First-principles data

1. Si0.5Ge0.5 grown pseudomorphically on Si(001), Si atom (bonded to 2 Si at 2.36 to 2.37 Å and 1 Ge at 2.56 Å; 2.0 Å from the defect's centre; 0.8 Å into the Si from the interface) at a Ge vacancy (charge 0; 0.7 Å into the Si0.5Ge0.5 from the interface) in a stack: r²SCAN ΔSCF on HSE06 geometries (remark: atoms' shifts narrowly missed their lab check; one small model of the interface; includes a wider rearrangement of the stack; atoms move off their sites; the frozen core made Si's shifts 12% too large in test molecules; includes this model's interface dipole) core-level Si 2p binding-energy shift (relative to the mean line inside the Si0.5Ge0.5 without the defect) -0.06 eV
2. HfO2/SiO2 on Si0.75Ge0.25(001) pseudomorphically strained to Si, Si atom (bonded to 1 H at 1.47 Å, 2 Si at 2.34 to 2.35 Å and 1 Ge at 2.38 Å; bonded to the added H; 4.6 Å into the Si0.75Ge0.25 from the Si0.75Ge0.25/SiO2 interface at the channel's upper face) at a Si vacancy with added 4 H (charge 0; 3.0 Å into the Si0.75Ge0.25 from the Si0.75Ge0.25/SiO2 interface at the channel's upper face) in a stack: PBEsol ΔSCF on HSE06 geometries (remark: atoms' shifts narrowly missed their lab check; one small model of the interface; the alloy is an ordered stand-in; the frozen core made Si's shifts 12% too large in test molecules) core-level Si 2p binding-energy shift (relative to the same atom without the defect) -0.17 eV, initial-state part of the Si 2p shift (relative to the same atom without the defect) -0.33 eV, final-state (screening) part of the Si 2p shift (relative to the same atom without the defect) 0.16 eV
3. 4H-SiC(11-20)/SiO2 interface structure, Si atom (bonded to 3 O at 1.61 to 1.72 Å and 1 C at 1.79 Å; 3.0 Å from the defect's centre; 0.4 Å into the amorphous SiO2 from the interface) at Si on C's site (charge +2; 2.6 Å into the 4H-SiC from the interface) in a stack: r²SCAN ΔSCF on HSE06 geometries (remark: atoms' shifts narrowly missed their lab check; one small model of the interface; includes a wider rearrangement of the stack; atoms move off their sites; the frozen core made Si's shifts 12% too large in test molecules; includes this model's interface dipole; not converged with the cell's size) core-level Si 2p binding-energy shift (relative to the mean line inside the 4H-SiC without the defect) 3.39 eV
4. Si(111) with an overlayer of SiO2 (model 2), Si atom (bonded to 3 Si at 2.36 to 2.37 Å; 0.0 Å from the defect's centre; 0.6 Å into the Si from the interface) at a Si dangling bond (backed by three Si, a centre of the Pb family) (charge -1; 0.6 Å into the Si from the interface) in a stack: r²SCAN ΔSCF on HSE06 geometries (remark: atoms' shifts narrowly missed their lab check; one small model of the interface; the frozen core made Si's shifts 12% too large in test molecules) core-level Si 2p binding-energy shift (relative to the mean line inside the Si without the defect) -1.48 eV
5. HfO2/SiO2/(001) Si heterostructure, Si atom (bonded to 4 O at 1.61 to 1.63 Å; 3.0 Å from the defect's centre; 1.1 Å into the amorphous SiO2 from the SiO2/HfO2 interface nearest the channel's upper face) at an O vacancy (charge 0; 0.9 Å into the amorphous SiO2 from the SiO2/HfO2 interface nearest the channel's upper face) in a stack: r²SCAN ΔSCF on HSE06 geometries (remark: atoms' shifts narrowly missed their lab check; one small model of the interface; includes a wider rearrangement of the stack; its carriers may lie in a trap of the stack's own; atoms move off their sites; a lower structure may be missing; the frozen core made Si's shifts 12% too large in test molecules; not converged with the cell's size) core-level Si 2p binding-energy shift (relative to the same atom without the defect) 0.17 eV
6. m-phase HfO2(001) on an amorphous SiO2 layer, Si atom (bonded to 1 H at 1.46 Å and 3 O at 1.60 to 1.66 Å; bonded to the added H; 1.4 Å into the amorphous SiO2 from the interface) at interstitial H (charge -1; 1.5 Å into the amorphous SiO2 from the interface) in a stack: r²SCAN ΔSCF on HSE06 geometries (remark: atoms' shifts narrowly missed their lab check; one small model of the interface; atoms move off their sites; the frozen core made Si's shifts 12% too large in test molecules) core-level Si 2p binding-energy shift (relative to the mean line inside the amorphous SiO2 without the defect) -2.07 eV
7. nitrided SiO2 on Si0.75Ge0.25(110) pseudomorphically strained to Si, Si atom (bonded to 2 Si at 2.35 to 2.37 Å and 1 Ge at 2.42 Å; 0.0 Å from the defect's centre; 0.6 Å into the Si0.75Ge0.25 from the interface) at a Si dangling bond (backed by two Si and one Ge) (charge -1; 0.6 Å into the Si0.75Ge0.25 from the interface) in a stack: PBEsol ΔSCF on HSE06 geometries (remark: atoms' shifts narrowly missed their lab check; one small model of the interface; the frozen core made Si's shifts 12% too large in test molecules) core-level Si 2p binding-energy shift (relative to the same atom without the defect) -1.24 eV, initial-state part of the Si 2p shift (relative to the same atom without the defect) -1.00 eV, final-state (screening) part of the Si 2p shift (relative to the same atom without the defect) -0.24 eV
8. beta-silicon nitride, silicon–magnesium complex (Si_N–Mg_Si), charge +3, on the N site with 3 Si at 1.73 to 1.74 Å, atom: Si with 3 N at 1.71 to 1.76 Å, 1.7 Å from the defect: r²SCAN ΔSCF (remark: such values missed their lab check; the frozen core may make Si's shifts 10 to 20% too large) core-level Si 2p binding-energy shift (relative to the perfect crystal) 0.94 eV, initial-state part of the Si 2p shift (relative to the perfect crystal) 1.52 eV, final-state (screening) part of the Si 2p shift (relative to the perfect crystal) -0.58 eV